indium gallium arsenide InGa$_{2}$As$_{3}$ (space group Cc), Ga vacancy defect, at (0.5, 0.25, -0.0), Wyckoff 4a / r²SCAN+rVV10 with HSE06 band edges / transition level ε(+/3−) measured from the VBM 0.60 eV / transition level ε(+/3−) measured down from the CBM 0.41 eV